Relaxed structures from a DFT study of As on Si's site at the Si core of the Frank partial of vacancy type in SiC (P63mc)

They can include metastable forms and reference structures, such as a clean host or a free molecule. Learned potentials proposed many of the starting structures, and made any amorphous part.

The defect in the dipole's cell (AsC360Si359, charge +1), relaxed in r2SCAN:
720
Lattice="15.9459 -19.0004 0.0069 16.0182 19.0004 0.1043 0 0 12.3107" pbc="T T T"
C 15.935 -9.074 0.031
Si 19.473 -8.436 0.048
C 21.252 -8.996 0.052
C 14.196 -6.489 0.05
C 19.481 -6.546 0.071
Si 15.981 -5.931 0.068
Si 21.235 -5.868 0.074
C 16.031 -4.059 0.104
C 21.253 -3.998 0.093
C 10.71 -3.707 0.067
Si 17.793 -3.44 0.108
Si 12.549 -3.336 0.103
C 17.874 -1.564 0.147
Si 21.348 -0.937 0.134
C 8.989 2.863 0.119
Si 21.234 4 0.124
C 10.689 5.603 0.116
Si 7.117 5.745 0.066
C 16.01 5.931 0.122
C 21.275 5.853 0.106
Si 12.456 6.374 0.119
Si 17.767 6.575 0.113
C 7.126 7.653 0.065
C 12.468 8.252 0.097
C 17.768 8.465 0.09
Si 10.659 8.679 0.087
Si 15.99 9.079 0.09
C 10.662 10.562 0.066
C 12.693 -1.511 0.185
Si 10.981 -0.87 0.235
Si 16.13 -0.936 0.159
C 16.125 0.93 0.19
C 21.219 0.905 0.238
Si 14.387 1.55 0.206
Si 19.496 1.56 0.205
C 14.293 3.41 0.162
C 19.485 3.426 0.151
Si 10.733 3.744 0.154
Si 16.028 4.058 0.151
C 11.044 0.918 0.294
Si 9.223 1.023 0.398
Si 6.355 0.232 1.223
C 4.492 -0.356 1.345
C 7.998 -3.316 1.406
C 2.627 -2.901 1.444
Si 4.457 -2.305 1.418
Si 0.792 0.324 1.425
C 25.254 0.461 1.373
C 16.783 -16.753 1.47
C 18.617 -14.2 1.52
C 13.231 -14.039 1.502
Si 15.033 -13.487 1.514
Si 20.407 -13.519 1.548
C 15.04 -11.57 1.543
C 9.73 -11.098 1.519
Si 13.285 -10.823 1.536
C 7.945 -8.385 1.501
Si 11.514 -8.146 1.539
C 6.164 -5.672 1.476
Si 7.97 -5.221 1.462
Si 24.23 -1.118 1.545
C 30.894 -0.306 1.539
Si 27.204 0.526 1.489
C 6.349 2.285 1.479
Si 2.666 2.878 1.469
C 20.401 -11.588 1.574
Si 18.608 -10.997 1.562
C 18.598 -9.096 1.581
C 13.265 -8.931 1.555
C 23.924 -8.748 1.601
Si 16.83 -8.457 1.577
Si 22.118 -8.307 1.596
C 16.844 -6.567 1.603
C 22.118 -6.436 1.61
C 11.519 -6.265 1.557
Si 18.609 -5.939 1.613
Si 13.339 -5.832 1.591
Si 23.865 -5.714 1.601
C 18.647 -4.063 1.641
C 13.398 -3.983 1.637
C 23.845 -3.888 1.599
Si 15.182 -3.419 1.648
Si 20.395 -3.409 1.64
Si 9.817 -3.01 1.609
Si 25.503 -2.985 1.593
C 29.111 -2.935 1.569
C 27.365 2.518 1.567
Si 29.194 3.027 1.577
Si 8.038 3.306 1.632
Si 23.89 3.813 1.569
C 8.029 5.217 1.618
C 23.932 5.648 1.593
Si 25.755 6.009 1.6
Si 9.776 6.095 1.646
Si 20.411 6.514 1.642
C 9.796 7.98 1.628
Si 7.981 8.372 1.606
C 15.123 8.423 1.634
C 20.418 8.393 1.621
Si 23.994 8.728 1.609
Si 13.328 8.94 1.631
Si 18.653 9.081 1.625
C 13.319 10.84 1.608
C 18.641 10.978 1.606
Si 11.51 11.295 1.602
Si 22.202 11.419 1.602
Si 16.857 11.634 1.604
C 11.496 13.212 1.59
C 16.841 13.556 1.584
Si 13.219 14.084 1.582
Si 18.639 14.175 1.576
Si 14.974 16.753 1.556
C 15.278 -1.554 1.696
C 20.492 -1.542 1.68
Si 13.549 -0.916 1.723
Si 18.727 -0.939 1.69
C 18.694 0.929 1.746
Si 16.951 1.564 1.73
C 11.68 3.32 1.705
C 16.895 3.439 1.694
C 22.092 3.383 1.682
Si 13.409 3.99 1.696
Si 18.634 4.063 1.687
C 13.372 5.841 1.662
C 18.64 5.934 1.657
Si 15.123 6.537 1.657
C 9.951 -1.179 1.803
C 13.569 0.926 1.755
Si 11.828 1.506 1.807
As 22.221 1.475 1.816
C 8.765 -0.069 2.046
C 7.282 -0.558 2.61
Si 7.18 -2.508 2.9
Si 3.567 0.306 2.917
Si 24.651 1.266 2.907
C 14.043 -16.692 3.007
Si 15.878 -16.097 3.015
C 15.913 -14.172 3.048
Si 12.383 -13.3 3.046
Si 8.847 -7.846 3.04
C 8.832 -5.948 3.019
Si 5.312 -4.945 3.007
C 5.345 -3.002 2.967
C 1.718 -0.324 2.955
C 28.069 -0.271 3.049
C 3.586 2.238 2.999
Si 5.405 2.908 3.026
Si 17.714 -13.555 3.062
C 17.716 -11.637 3.093
C 12.379 -11.388 3.071
Si 15.943 -10.969 3.087
Si 21.264 -10.886 3.121
Si 10.636 -10.566 3.061
C 15.935 -9.074 3.108
C 21.252 -8.996 3.129
C 10.599 -8.677 3.071
Si 14.178 -8.366 3.101
Si 19.473 -8.436 3.126
Si 24.798 -8.044 3.141
C 14.196 -6.488 3.128
C 19.481 -6.546 3.149
C 24.8 -6.17 3.139
Si 15.981 -5.931 3.145
Si 10.661 -5.57 3.095
Si 26.523 -5.275 3.136
C 10.71 -3.707 3.144
Si 22.994 -3.321 3.138
C 26.496 -3.34 3.129
Si 28.164 -2.34 3.104
C 23.162 -1.408 3.115
Si 29.972 0.356 3.077
C 24.676 3.075 3.102
Si 26.562 3.325 3.118
C 5.383 4.871 3.079
C 26.592 5.24 3.138
Si 7.117 5.745 3.144
Si 23.074 6.336 3.144
C 7.126 7.653 3.142
C 23.076 8.206 3.147
C 10.662 10.562 3.143
C 21.304 10.849 3.143
C 15.974 10.982 3.147
Si 14.174 11.551 3.143
Si 19.537 11.589 3.141
C 14.147 13.493 3.124
C 19.528 13.508 3.12
Si 15.929 14.187 3.119
C 15.903 16.117 3.097
Si 17.729 16.751 3.085
Si 21.236 -5.868 3.152
C 16.031 -4.059 3.181
C 21.255 -3.996 3.171
Si 17.793 -3.439 3.186
Si 12.549 -3.336 3.18
C 17.874 -1.564 3.225
Si 16.131 -0.936 3.236
Si 21.358 -0.937 3.229
C 8.989 2.863 3.197
C 14.294 3.41 3.239
C 19.492 3.424 3.229
Si 10.733 3.744 3.231
Si 21.239 4.001 3.234
Si 16.029 4.058 3.229
C 10.688 5.604 3.194
C 16.01 5.931 3.2
C 21.277 5.853 3.182
Si 12.456 6.374 3.196
Si 17.767 6.575 3.192
C 12.468 8.252 3.174
C 17.768 8.465 3.168
Si 10.659 8.679 3.165
Si 21.32 8.961 3.156
Si 15.99 9.079 3.168
C 12.692 -1.511 3.263
Si 10.981 -0.87 3.313
C 16.126 0.929 3.269
Si 14.387 1.55 3.284
Si 19.528 1.559 3.291
C 11.044 0.918 3.371
C 21.275 0.907 3.382
Si 9.223 1.023 3.476
Si 6.355 0.232 4.3
C 4.492 -0.356 4.423
C 16.783 -16.753 4.548
Si 7.97 -5.221 4.54
C 7.998 -3.316 4.484
C 2.627 -2.901 4.522
Si 4.457 -2.304 4.495
Si 0.793 0.324 4.504
C 25.299 0.445 4.466
Si 2.666 2.878 4.547
C 18.617 -14.2 4.597
C 13.233 -14.038 4.579
Si 15.034 -13.487 4.591
Si 20.407 -13.519 4.625
C 15.041 -11.57 4.62
C 9.73 -11.099 4.597
Si 18.608 -10.997 4.639
Si 13.285 -10.822 4.614
C 13.265 -8.931 4.632
C 7.945 -8.385 4.579
Si 11.514 -8.146 4.616
C 11.519 -6.265 4.634
C 6.164 -5.672 4.554
C 29.112 -2.935 4.647
Si 24.237 -1.116 4.628
C 30.896 -0.306 4.619
Si 27.227 0.524 4.579
C 6.349 2.285 4.557
C 27.371 2.519 4.647
Si 14.975 16.754 4.634
C 20.401 -11.588 4.652
C 18.598 -9.096 4.658
C 23.924 -8.748 4.679
Si 16.83 -8.457 4.654
Si 22.118 -8.308 4.673
C 16.844 -6.567 4.681
C 22.118 -6.437 4.687
Si 18.609 -5.939 4.691
Si 13.339 -5.832 4.669
Si 23.866 -5.714 4.679
C 18.647 -4.063 4.719
C 13.398 -3.983 4.715
C 23.846 -3.89 4.676
Si 15.182 -3.419 4.726
Si 20.395 -3.409 4.72
Si 9.817 -3.01 4.687
Si 25.504 -2.986 4.672
Si 29.197 3.029 4.657
Si 8.038 3.306 4.71
Si 23.872 3.806 4.673
C 8.029 5.217 4.696
C 23.932 5.646 4.669
C 13.372 5.841 4.74
C 18.641 5.933 4.734
Si 25.753 6.007 4.685
Si 9.776 6.095 4.724
Si 15.123 6.537 4.735
Si 20.412 6.514 4.722
C 9.796 7.98 4.706
Si 7.981 8.372 4.683
C 15.123 8.423 4.712
C 20.418 8.393 4.699
Si 23.994 8.729 4.687
Si 13.328 8.94 4.709
Si 18.654 9.081 4.702
C 13.319 10.84 4.686
C 18.641 10.978 4.684
Si 11.51 11.295 4.68
Si 22.202 11.419 4.68
Si 16.857 11.634 4.682
C 11.496 13.212 4.668
C 16.841 13.556 4.661
Si 13.219 14.084 4.66
Si 18.639 14.175 4.654
C 15.278 -1.554 4.773
C 20.492 -1.543 4.76
Si 13.549 -0.916 4.8
Si 18.729 -0.939 4.768
C 13.569 0.926 4.833
C 18.702 0.927 4.821
Si 16.957 1.563 4.805
C 11.68 3.32 4.782
C 16.896 3.439 4.771
C 22.091 3.358 4.766
Si 13.409 3.99 4.773
Si 18.637 4.059 4.768
C 9.95 -1.18 4.881
Si 11.828 1.506 4.885
Si 22.181 1.519 4.967
C 8.765 -0.069 5.123
C 7.282 -0.559 5.688
Si 24.492 1.275 5.937
C 5.345 -3.002 6.045
Si 7.18 -2.508 5.977
C 1.719 -0.324 6.033
Si 3.567 0.306 5.995
C 14.043 -16.691 6.086
Si 15.878 -16.096 6.093
C 15.913 -14.172 6.125
Si 17.714 -13.555 6.14
Si 12.384 -13.295 6.124
C 12.382 -11.384 6.149
Si 10.638 -10.566 6.139
C 10.6 -8.677 6.148
Si 8.847 -7.846 6.118
C 8.832 -5.948 6.096
Si 5.312 -4.945 6.085
C 28.072 -0.271 6.132
C 3.586 2.238 6.077
Si 5.405 2.908 6.104
C 17.717 -11.637 6.171
Si 15.943 -10.969 6.165
Si 21.264 -10.886 6.199
C 15.935 -9.074 6.186
C 21.252 -8.997 6.207
Si 14.178 -8.366 6.178
Si 19.473 -8.436 6.204
Si 24.798 -8.043 6.219
C 14.196 -6.489 6.205
C 19.481 -6.546 6.226
C 24.8 -6.17 6.217
Si 15.981 -5.931 6.223
Si 21.236 -5.868 6.23
Si 10.661 -5.57 6.173
Si 26.523 -5.273 6.214
C 21.255 -3.998 6.249
C 10.71 -3.707 6.222
Si 22.992 -3.319 6.215
C 26.495 -3.339 6.208
Si 28.164 -2.34 6.183
C 23.16 -1.416 6.191
Si 29.972 0.356 6.158
C 24.7 3.094 6.179
Si 26.55 3.329 6.197
C 5.383 4.871 6.157
C 26.601 5.248 6.215
Si 7.117 5.745 6.222
Si 23.073 6.335 6.221
C 7.126 7.653 6.22
C 23.076 8.206 6.224
C 17.768 8.465 6.245
Si 10.659 8.679 6.242
Si 21.321 8.961 6.234
Si 15.99 9.079 6.246
C 10.662 10.562 6.221
C 21.304 10.849 6.221
C 15.974 10.982 6.225
Si 14.174 11.551 6.221
Si 19.537 11.589 6.219
C 14.147 13.493 6.202
C 19.528 13.508 6.197
Si 15.929 14.187 6.197
C 15.903 16.117 6.176
Si 17.729 16.751 6.163
C 16.031 -4.06 6.259
Si 17.793 -3.439 6.264
Si 12.548 -3.336 6.258
C 17.874 -1.565 6.302
C 12.692 -1.511 6.34
Si 16.131 -0.936 6.313
Si 21.36 -0.917 6.305
C 16.128 0.929 6.344
C 8.989 2.863 6.275
C 14.294 3.409 6.316
C 19.492 3.423 6.308
Si 10.733 3.745 6.309
Si 21.244 3.995 6.303
Si 16.03 4.058 6.306
C 10.688 5.604 6.271
C 16.01 5.93 6.277
C 21.276 5.853 6.261
Si 12.456 6.374 6.274
Si 17.768 6.574 6.27
C 12.468 8.252 6.252
Si 10.98 -0.87 6.39
C 11.043 0.918 6.448
Si 14.389 1.55 6.36
Si 19.538 1.553 6.372
C 21.277 0.915 6.45
Si 9.223 1.023 6.553
Si 6.355 0.232 7.378
C 4.492 -0.356 7.5
C 25.263 0.459 7.517
C 16.783 -16.753 7.626
C 6.164 -5.672 7.632
Si 7.97 -5.221 7.617
C 7.998 -3.316 7.561
C 2.627 -2.901 7.6
Si 4.457 -2.305 7.573
Si 0.792 0.324 7.582
Si 27.194 0.532 7.645
C 6.349 2.285 7.635
Si 2.666 2.878 7.625
C 18.617 -14.2 7.675
C 13.233 -14.037 7.657
Si 15.033 -13.487 7.669
Si 20.407 -13.519 7.703
C 15.041 -11.57 7.698
C 20.401 -11.588 7.729
C 9.73 -11.097 7.674
Si 18.608 -10.997 7.717
Si 13.287 -10.821 7.692
C 18.598 -9.096 7.736
C 13.265 -8.93 7.71
Si 16.829 -8.457 7.732
C 7.945 -8.384 7.657
Si 11.514 -8.145 7.694
C 11.519 -6.264 7.712
Si 13.339 -5.832 7.746
Si 25.5 -2.981 7.75
C 29.111 -2.935 7.726
Si 24.232 -1.108 7.702
C 30.895 -0.306 7.698
C 27.367 2.521 7.723
Si 29.192 3.028 7.734
Si 23.877 3.805 7.74
C 23.933 5.648 7.746
C 11.496 13.212 7.746
C 16.841 13.556 7.739
Si 13.218 14.085 7.738
Si 18.639 14.175 7.732
Si 14.974 16.754 7.713
C 23.924 -8.748 7.756
Si 22.118 -8.308 7.751
C 16.844 -6.568 7.758
C 22.118 -6.438 7.765
Si 18.609 -5.939 7.768
Si 23.865 -5.714 7.756
C 18.647 -4.064 7.796
C 13.398 -3.983 7.792
C 23.845 -3.89 7.754
Si 15.181 -3.419 7.803
Si 20.395 -3.408 7.795
Si 9.817 -3.01 7.764
C 15.278 -1.554 7.85
C 20.491 -1.545 7.834
Si 18.729 -0.939 7.844
Si 8.038 3.306 7.787
C 16.895 3.439 7.848
C 22.092 3.36 7.842
Si 18.637 4.059 7.843
C 8.029 5.217 7.773
C 13.371 5.841 7.817
C 18.64 5.933 7.811
Si 25.755 6.008 7.759
Si 9.776 6.095 7.802
Si 15.123 6.537 7.812
Si 20.412 6.513 7.797
C 9.796 7.98 7.784
Si 7.981 8.372 7.761
C 15.123 8.423 7.789
C 20.417 8.393 7.776
Si 23.995 8.728 7.765
Si 13.328 8.94 7.786
Si 18.654 9.081 7.78
C 13.319 10.84 7.764
C 18.641 10.978 7.762
Si 11.51 11.295 7.758
Si 22.202 11.419 7.757
Si 16.857 11.634 7.759
Si 13.549 -0.916 7.877
C 13.568 0.926 7.909
C 18.695 0.927 7.898
Si 16.955 1.563 7.882
C 11.679 3.32 7.86
Si 13.408 3.99 7.85
C 9.951 -1.179 7.958
Si 11.828 1.506 7.962
Si 22.167 1.516 8.029
C 8.765 -0.069 8.201
C 7.282 -0.558 8.766
Si 24.479 1.276 8.999
C 5.345 -3.002 9.123
Si 7.18 -2.508 9.055
C 1.718 -0.324 9.111
Si 3.567 0.306 9.073
C 14.041 -16.691 9.163
Si 15.876 -16.097 9.17
C 15.913 -14.172 9.203
Si 17.714 -13.556 9.218
Si 12.383 -13.295 9.2
C 17.717 -11.637 9.249
C 12.383 -11.383 9.226
Si 15.943 -10.969 9.242
Si 10.638 -10.566 9.216
C 10.6 -8.676 9.226
Si 8.847 -7.846 9.196
C 8.832 -5.948 9.174
Si 5.312 -4.945 9.163
C 28.058 -0.269 9.204
Si 29.963 0.357 9.233
C 3.586 2.237 9.155
Si 5.405 2.908 9.182
C 5.383 4.871 9.235
Si 17.728 16.751 9.241
Si 21.264 -10.886 9.277
C 15.935 -9.074 9.264
C 21.252 -8.997 9.285
Si 14.178 -8.366 9.256
Si 19.473 -8.436 9.281
Si 24.798 -8.043 9.297
C 14.196 -6.488 9.283
C 19.481 -6.547 9.304
C 24.799 -6.17 9.295
Si 15.981 -5.931 9.301
Si 21.235 -5.869 9.307
Si 10.661 -5.57 9.25
Si 26.522 -5.273 9.291
C 16.03 -4.06 9.336
C 21.253 -4.001 9.325
C 10.71 -3.707 9.3
Si 17.792 -3.44 9.34
Si 12.549 -3.336 9.336
Si 22.99 -3.319 9.292
C 26.493 -3.34 9.286
Si 28.159 -2.337 9.259
C 23.155 -1.419 9.269
C 24.698 3.094 9.255
Si 26.546 3.328 9.271
C 26.601 5.248 9.293
C 10.689 5.603 9.349
Si 7.117 5.745 9.299
C 21.275 5.854 9.338
Si 23.073 6.335 9.296
Si 17.767 6.575 9.346
C 7.126 7.653 9.298
C 23.076 8.207 9.302
C 12.468 8.252 9.33
C 17.768 8.465 9.323
Si 10.659 8.679 9.32
Si 21.321 8.961 9.311
Si 15.99 9.079 9.323
C 10.662 10.562 9.299
C 21.304 10.849 9.299
C 15.974 10.982 9.302
Si 14.174 11.551 9.298
Si 19.538 11.589 9.297
C 14.147 13.493 9.28
C 19.528 13.508 9.275
Si 15.929 14.187 9.275
C 15.903 16.117 9.254
C 17.872 -1.566 9.378
C 12.693 -1.511 9.418
Si 16.13 -0.936 9.39
Si 21.357 -0.918 9.376
C 16.122 0.929 9.419
Si 14.386 1.55 9.437
Si 19.53 1.554 9.445
C 8.989 2.863 9.352
C 14.293 3.41 9.394
C 19.491 3.423 9.385
Si 10.733 3.744 9.387
Si 21.244 3.996 9.372
Si 16.028 4.058 9.383
C 16.01 5.931 9.355
Si 12.456 6.374 9.352
Si 10.981 -0.87 9.468
C 11.044 0.918 9.526
C 21.268 0.913 9.522
Si 9.223 1.023 9.631
Si 6.356 0.232 10.456
C 7.998 -3.316 10.639
C 4.492 -0.356 10.578
C 25.254 0.462 10.596
C 16.782 -16.753 10.703
C 13.232 -14.038 10.734
Si 15.033 -13.487 10.746
C 7.944 -8.385 10.735
C 6.165 -5.672 10.709
Si 7.97 -5.221 10.695
C 2.627 -2.901 10.678
Si 4.457 -2.305 10.651
Si 0.791 0.324 10.659
Si 27.186 0.533 10.719
C 6.349 2.285 10.712
Si 2.666 2.878 10.702
C 18.617 -14.2 10.753
Si 20.406 -13.519 10.781
C 15.041 -11.57 10.776
C 20.401 -11.588 10.807
C 9.73 -11.097 10.752
Si 18.608 -10.997 10.795
Si 13.286 -10.821 10.769
C 18.598 -9.096 10.814
C 13.265 -8.93 10.788
C 23.924 -8.748 10.834
Si 16.829 -8.458 10.81
Si 22.118 -8.308 10.829
Si 11.514 -8.145 10.772
C 16.844 -6.568 10.836
C 22.118 -6.437 10.843
C 11.519 -6.264 10.789
Si 18.608 -5.94 10.846
Si 13.339 -5.832 10.824
Si 23.865 -5.713 10.834
C 23.844 -3.889 10.832
Si 9.817 -3.01 10.842
Si 25.499 -2.98 10.827
C 29.11 -2.934 10.802
Si 24.229 -1.108 10.775
C 30.891 -0.306 10.774
C 27.365 2.521 10.8
Si 29.19 3.028 10.81
Si 23.878 3.806 10.81
C 23.932 5.649 10.824
Si 25.755 6.008 10.835
Si 7.981 8.372 10.839
Si 23.994 8.728 10.842
C 13.319 10.84 10.841
C 18.641 10.978 10.839
Si 11.51 11.295 10.835
Si 22.202 11.419 10.835
Si 16.857 11.634 10.837
C 11.496 13.212 10.823
C 16.841 13.556 10.817
Si 13.218 14.085 10.815
Si 18.639 14.175 10.809
Si 14.973 16.754 10.789
C 18.645 -4.065 10.873
C 13.398 -3.983 10.87
Si 15.182 -3.419 10.881
Si 20.393 -3.411 10.87
C 15.278 -1.554 10.928
C 20.485 -1.548 10.906
Si 18.724 -0.94 10.92
Si 8.038 3.306 10.865
C 11.679 3.32 10.938
C 16.892 3.439 10.925
C 22.091 3.361 10.916
Si 13.408 3.99 10.928
Si 18.633 4.061 10.916
C 8.029 5.217 10.851
C 13.371 5.841 10.895
C 18.639 5.934 10.889
Si 9.776 6.095 10.879
Si 15.123 6.537 10.89
Si 20.411 6.514 10.872
C 9.796 7.98 10.861
C 15.123 8.423 10.867
C 20.417 8.393 10.854
Si 13.328 8.94 10.864
Si 18.653 9.081 10.858
C 9.951 -1.179 11.036
Si 13.55 -0.916 10.955
C 13.569 0.926 10.988
C 18.683 0.926 10.97
Si 11.828 1.506 11.04
Si 16.946 1.563 10.956
Si 22.16 1.518 11.079
C 8.765 -0.069 11.278
C 7.282 -0.558 11.843
Si 7.18 -2.508 12.133
Si 24.472 1.278 12.078
C 14.04 -16.692 12.24
Si 15.876 -16.097 12.248
Si 5.313 -4.945 12.24
C 5.345 -3.002 12.2
C 1.718 -0.324 12.188
Si 3.567 0.306 12.15
C 3.586 2.237 12.232
C 15.912 -14.173 12.281
Si 17.714 -13.556 12.295
Si 12.384 -13.296 12.277
C 17.716 -11.637 12.326
C 12.382 -11.384 12.304
Si 15.942 -10.969 12.32
Si 10.638 -10.566 12.293
C 10.6 -8.677 12.304
Si 14.178 -8.366 12.334
Si 8.847 -7.846 12.273
C 8.832 -5.948 12.252
Si 10.661 -5.57 12.328
Si 28.16 -2.34 12.336
C 23.153 -1.412 12.348
C 28.055 -0.272 12.279
Si 29.965 0.356 12.31
Si 5.405 2.908 12.26
C 24.697 3.093 12.332
Si 26.548 3.327 12.345
C 5.383 4.871 12.313
C 15.903 16.117 12.33
Si 17.728 16.751 12.318
Si 21.264 -10.886 12.354
Si 24.798 -8.043 12.374
C 24.799 -6.17 12.372
Si 26.522 -5.274 12.368
Si 22.991 -3.32 12.37
C 26.494 -3.34 12.362
C 26.6 5.247 12.371
Si 23.074 6.335 12.371
C 23.076 8.205 12.38
Si 21.32 8.961 12.389
C 21.304 10.849 12.376
C 15.974 10.982 12.38
Si 14.174 11.551 12.376
Si 19.537 11.589 12.374
C 14.147 13.493 12.357
C 19.528 13.508 12.353
Si 15.929 14.187 12.352
